According to r²SCAN, the H_i–Ge_Si complex in quartz (SiO2) [P3221, no. 154] (q = -1) has a Bader charge of one Si atom 3.3 Å from the defect center of 3.24 e, a ⟨q_Bader⟩ over 2 O atoms at 3.5 Å from the defect centre of -1.63 e, a Bader charge of one O atom 3.7 Å from the defect center of -1.64 e, a Bader charge of one O atom 3.8 Å from the defect center of -1.64 e, a Bader charge of one O atom 4.2 Å from the defect center of -1.65 e and a Bader charge of one O atom 4.3 Å from the defect center of -1.63 e.
At the r²SCAN on r²SCAN+rVV10 geometries level, a surface Si atom (bonded to 3 Si, and to Cl of the adsorbate; 0.3 Å below the adsorbate-free surface's top heavy atom; one of 2 alike) beside reacted SOCl2 (split into OS (on Si) and 2 × Cl (on Si)) on clean (100) surface of silicon with p(2×2) ordering of buckled dimers (areal coverage of 0.85 per square nanometer) (remark: other products may be lower) shows a ground-state Bader charge of Si of 0.63 e, a Bader charge of Si with the core hole (hole charge included) of -0.51 e and a range (max − min) of Si 2p3/2 shifts over like atoms in the initial-state approximation of 0.12 eV.